First-principles data

## Ga2ZnMg3P2N8 (P1)
AM05 results
hole mass (harmonic mean over directions): 1.320 m_e